DFT results

At the HSE06 on r²SCAN+rVV10 geometries level, HfO2 (polar orthorhombic Pca2₁) doped with Gd on 6.25% of the cation sublattice and charge-balanced by vacancies on 1.56% of O sites ((111) layer, +2% biaxial strain, one quasi-random Hf30Gd2O63 structure, lowest polarization-inversion path found with no constraint on the path, 32 formula units) (remark: 4f levels left out) shows a calculated E_gap (at the transition state) of 4.93 eV.
At the optB88-vdW//rev-vdW-DF2 level, TiCl* dissociation to Ti* + Cl* on Al-terminated Al3Ti(110) at a preadsorbed C density of 10.7 nm⁻² (cell cross-section 1.4 nm^2) (remark: the same calculation in rev-vdW-DF2 missed its lab check on clean surfaces' barriers; the surface itself rearranges; an adsorbed state may be short-lived; the layer has a lower arrangement that the search missed; may include a further rebuilding of the surface) shows an E_a from the adsorbed reactant of 0.26 eV.
According to harmonic transition-state theory on RPBE//rev-vdW-DF2, the reaction HfH(cyclo[CCHCHCHCH])(NH)* → HfH(cyclo[CCHCHCHCH])* + NH* on Hf/N-terminated HfN(100) has a base-10 logarithm of the forward reaction rate constant in s⁻¹ at 200 °C of -11.1, a base-10 logarithm of the forward reaction rate constant in s⁻¹ at 300 °C of -7.0, a base-10 logarithm of the forward reaction rate constant in s⁻¹ at 400 °C of -4.1 and a log10(k_rev/s⁻¹) at 300 °C, per site at unit coverages of 7.8.
At the ωB97M-V/SMD//B3LYP-D4 level, HF-induced splitting of GaCl2(H2O)-NH2 (GaN model cluster) at its Ga–N bond under aqueous conditions (3 additional explicit H₂O, etchant at 1 mol L⁻¹, path starting with binding of the new group at the metal center) (remark: this method missed its lab check; the metal has fewer neighbors than in many solids, so may react far more easily than its film; the metal may hold too few waters; ωB97M-V's barriers on metals are below measured ones) shows a gas-phase electronic term ΔE‡_gas of the Gibbs energy of activation at 25 °C of 12.5 kJ mol⁻¹, a continuum solvation correction ΔΔG_solv to the free-energy barrier at 25 °C of 48.8 kJ mol⁻¹, a zero-point correction to the Gibbs free energy barrier at 25 °C of -13.7 kJ mol⁻¹, a thermal correction to ΔH‡ at 25 °C (ZPE not included) of 1.9 kJ mol⁻¹ and an entropic barrier −TΔS‡ at 25 °C of -7.7 kJ mol⁻¹.
At the DFT (PBEsol) level, antipolar o-HfO2 (Pbca) with 12.5% Y cation substitution compensated by 3.12% vacancies on the O sublattice (0% biaxial strain relative to the polar phase's (001) plane, lowest-energy orientation for this phase, one Hf28Y4O62 SQS cell) (remark: not checked against measurements) shows a shortest pseudocubic lattice parameter of 5.055 Å, an intermediate pseudocubic lattice constant of 5.100 Å and a long-axis lattice parameter of the pseudocubic cell of 5.239 Å.
According to r²SCAN+rVV10, a shorted capacitor of polar (Pca21) Hf0.5Zr0.5O2 (001) between O-ended RuO2(100) electrodes (8 cation planes thick, ordered alloy, rutile RuO2 strained to fit the film, abrupt single-domain model, polarization counted from cubic fluorite, with 1/2 O added and 1/2 H added for each outermost cation at its top interface, polarized away from the top interface, at the interface that the polarization points toward) (remark: not checked against measurements; the film became distorted at an interface; the film reconstructed here) has a number of contacts per unit area between film Zr and electrode Ru atoms of 7.6 per nm², a d_min(Zr_film–Ru_electrode) of 2.96 Å and an average contact length d_avg from zirconium in the film to ruthenium in the electrode of 3.24 Å.
At the rev-vdW-DF2 level, transfer of CH2CHCHCH2 from adsorbed Rh(CH2CHCHCH2) to the Rh(100) surface, leaving a Rh adatom shows a breaking Rh-C bond distance at the TS of 3.21 Å, a magnitude of the TS imaginary frequency with the slab atoms held fixed of 88 cm^-1, a net Bader charge of the adsorbate at the transition state of -0.21 e and a change in forward activation energy on including zero-point energy of -0.01 eV.
At the HSE06 on r²SCAN+rVV10 geometries level, perovskite PbTiO3 with 2 Ti replaced by Zr in a supercell of 8 formula units (one quasirandom arrangement, vanishing stress tensor, sp. gr. P4mm) (remark: not checked against measurements; functionals give different forms of the perovskite cell) shows a calculated E_gap of 3.35 eV.
At the rev-vdW-DF2 level, an ordered monolayer of the sulfonic acid C10H5F17O3S (R-SO3H → RSO3* + H*, R = 1H,1H,2H,2H-perfluorodecyl, H* on a surface anion) on adsorbate-free AlN(10-10) (areal density 2.16 nm⁻², 1-molecule supercell) shows a number of gauche dihedrals in the tail chains of 1 per cell, an average number of bonds to the surface of 2 per molecule and a mean molecule–substrate oxygen–aluminum bond distance of 1.88 Å.
According to ωB97M-V/SMD//B3LYP-D4 with no outer waters, the aqueous ligand substitution [TaO(OH)4(H2O)]⁻ + C6H6O → [Ta(C6H5O)(OH)5]⁻ + H2O (ligand, in any protonation state: phenolate) (remark: not checked against measurements, and ωB97M-V/SMD's mean absolute error on binding constants is 9.3 log units) has a log K at 25 °C of 1.5 and a standard Gibbs free energy of reaction at 25 °C of -8.6 kJ mol⁻¹.
According to r²SCAN on HSE06 geometries, a N–H defect pair (N_{O}–H_{i}) in hexagonal La2O3 [#164] (charge +1, spin 1/2, on the O site with 6 La at a mean 2.73 Å, about C1 symmetry, nucleus: La with 6 O at 2.27 to 2.69 Å, 1 H at 2.52 Å and 1 N at 2.92 Å, 2.92 Å from the atom with the most spin) (remark: this charge is never the stable one; the isotropic part lacks core polarization) has a ¹³⁹La Fermi contact hyperfine coupling of 11.3 MHz and a lanthanum-139 axial hyperfine parameter b (with A∥ = a + 2b) of 18.7 MHz.
According to DFT (PBEsol), the band of the Al-O stretch of O bonded to two Al and Ru (mixed with the bend of CH bonded to two C and Ru; one mode per cell) at the reacting site after the step O-H* + Ru(EtCp)2 → O-Ru(EtCp)* + EtCpH on hydroxylated α-Al2O3(0001) with a bridging OH density of 15.3 nm⁻² (supercell cross-section 1.4 nm²) (remark: the product may have lower forms) has an average interatomic distance in the bonds that stretch of 1.785 Å.
According to rev-vdW-DF2, CH3CHI on Ru(0001) in the presence of preadsorbed acac (2.5 ligands/nm²) (1.59 nm² cell, acac: acetylacetonate) (remark: this method missed its lab check on clean surfaces; the clean surface's cell may differ in width) has an E_ads − E_ads(clean surface), positive if weaker of -0.68 eV.
According to DD-PBE0 on HSE06 geometries, a Si–Si defect pair (Si_{Zr}–Si_{Zr}) in baddeleyite (ZrO2) (charge +1, spin 1/2, about C1 symmetry, nucleus: O with 2 Si at 1.66 to 1.88 Å and 1 Zr at 2.37 Å, 4.26 Å from the atom with the most spin) has a ¹⁷O hyperfine coupling (A_xx + A_yy + A_zz)/3 of -2.33 MHz, a ¹⁷O anisotropic hfi parameter (A∥ − a)/2 of -3.83 MHz and a Voronoi spin population of the atom of 0.020 electrons.
According to DD-r²SCAN, N on P's site next to Si on Ga's site in zinc-blende GaP [F-43m] (in its lowest form at each charge) (remark: not checked against measurements) has a lowest principal value of the force dipole tensor at defect charge q = -1, Fermi level at the top of the valence band (positive when it dilates the crystal) of -20.2 eV, a middle principal elastic dipole moment at charge -1, Fermi level at VBM (sign convention: positive expands the crystal) of -14.6 eV and a P_max(q = -1, E_F = E_VBM), largest eigenvalue of the elastic dipole tensor (positive = expansion) of 2.9 eV.
According to LAK on r²SCAN geometries, an O atom (bonded to 1 Ga and 2 Zn; 2.23 Å from the defect) at interstitial H (charge -1; as a hydroxyl; nearest metals Ga at 2.4 Å, Zn at 2.5 Å, Zn at 3.1 Å, Ga at 3.1 Å and Zn at 3.2 Å) in Ga-Zn-O in the amorphous phase (Ga:Zn at. ratio 2:1) (remark: such values missed their lab check; a learned potential made the glass; it may ionize in a larger cell; metals trap two of the electrons) has a C_Q(¹⁷O) of 3.83 MHz.
According to HSE06 on r²SCAN geometries, an O atom (bonded to 2 In and 1 Ga; 2.71 Å from the defect) at interstitial H (charge -1; as H on metal; nearest metals Ga at 1.5 Å, Ga at 2.6 Å, Ga at 2.9 Å, In at 2.9 Å and Ga at 3.0 Å) in In-Ga-O in the amorphous phase (In:Ga at. ratio 1:1) (remark: such values missed their lab check; a learned potential made the glass; usually not the lowest form at this charge; includes a lasting rearrangement of the glass) has a C_Q(¹⁷O) of 7.07 MHz.
According to PBEsol ΔSCF on HSE06 geometries, a C atom (bonded to 1 C at 1.56 Å and 3 Si at 1.92 to 1.95 Å; 1.7 Å from the defect's centre; 2.4 Å into the 4H-SiC from the interface) at a Si vacancy (charge +1; spin moment 1 μB; 3.8 Å into the 4H-SiC from the interface) in a stack of SiO2 on a 4H-SiC(11-20) substrate (remark: atoms' shifts narrowly missed their lab check; one small model of the interface; atoms move off their sites) has a ΔE_init(C 1s) relative to the mean binding energy inside defect-free 4H-SiC of 1.13 eV and a final-state term of ΔBE(C 1s) vs. avg. BE inside defect-free 4H-SiC of -0.02 eV.
According to r²SCAN+rVV10, the reaction O-Al(iBu)2* + H → O-Al(iBu)* + isobutane (ligand's removal by a hydrogen atom; following O-H* + Al(iBu)3 → O-Al(iBu)2* + isobutane; the grafted Al is bonded to one O and one OH of the surface) on α-cristobalite SiO2(101) with a single-silanol surface concentration of 4.9 × 10¹⁴ cm⁻² (slab area 1.63 nm² per cell) (remark: no other adsorption site was searched) has a ΔZPE_ads (pre-reaction state) of 0.01 eV.
According to PBEsol on HSE06 geometries, a Si–vacancy defect pair (Si_{Y}–V_{O}) in bixbyite Y2O3 (charge +2, spin 1/2, on the Y site with 6 O at a mean 2.28 Å, about C1 symmetry, nucleus: Y with 5 O at 2.19 to 2.46 Å, with the most spin) (remark: hardly checked against measurements for such a metal; the orbital term is left out, and may be large; the isotropic part lacks core polarization) has an isotropic hyperfine constant a of yttrium-89 of -84.5 MHz and an anisotropic ⁸⁹Y hyperfine parameter b (A∥ = a + 2b) of -5.47 MHz.
According to r²SCAN+rVV10//rev-vdW-DF2, the reaction Ir(cyclo[C(CH2)CHCHCHCH])(chd)* → Ir(chd)* + cyclo[C(CH2)CHCHCHCH]* on Ir(100) (chd: 1,3-cyclohexadiene) (remark: the same calculation in rev-vdW-DF2 missed its lab check; an adsorbate's ring lies on the surface, and has nearly left its metal; the barrier may be far too high, as the path may not begin at the reactant's lowest pose) has an E_a from the adsorbed reactant of 1.19 eV.
At the HSE06 on r²SCAN geometries level, an H atom (neighbours Ga at 1.88 Å (which has 5 O), In at 1.89 Å (5 O), Zn at 1.96 Å (4 O); nearest O at 2.33 and 2.44 Å) at interstitial H (charge -1; as H on metal; nearest metals In at 1.9 Å, Ga at 1.9 Å, Zn at 2.0 Å, Ga at 3.1 Å and Ga at 3.3 Å) in amorphous In-Ga-Zn oxide (In:Ga:Zn = 1:3:2) (remark: such values missed their lab check, which had only other elements; a learned potential made the glass; usually not the lowest form at this charge) shows a ²H quadrupole coupling constant C_Q of -0.041 MHz and an electric-field-gradient (EFG) asymmetry η of 0.65.
At the PBEsol on r²SCAN+rVV10 geometries level, rutile-type TiO2 with 4 substitutional Sb and 1 vacancy, both on the Ti sublattice, per 16 formula units (stress-free C2/m cell, most stable ordering found, in the frame of the ideal rutile cell with a ≤ b) (remark: not checked against measurements; the rutile cell can't hold a distortion that may lower it) shows a mean Z*_aa(Sb) of 5.83 e, an average Sb Born charge Z* parallel to b of 5.84 e, a Born effective charge along c averaged over all Sb ions of 5.16 e, a mean Z*_aa(Ti) of 5.27 e, an average Ti Born charge Z* parallel to b of 5.35 e and a Born effective charge along c averaged over all Ti ions of 7.00 e.
According to DD-r²SCAN, a vacancy–H defect pair (V_{O}–H_{i}) in monoclinic HfO2 [#14] (O site, CN = 4 (Hf), d_avg = 2.20 Å, M = 1 μB (q = 0), 0 μB (q = -1), metastable at q = 0) (remark: one charge is never the lowest (negative U); the host also self-traps holes; such values missed their lab check) has an E_em^vert (h⁺ capture, initial q = -1) of 3.68 eV and an optical ionization energy (vertical) for hole detrapping from charge 0 of 6.55 eV.